DFT results

tetragonal TaZr2P3 (space group I4/mmm, #139) / PBEsol / compression modulus: 162 GPa
cubic perovskite PbSnO3 (space group Pm-3m), at 5 GPa / SevenNet-l3i5 (machine-learned potential) / compression modulus: 157 GPa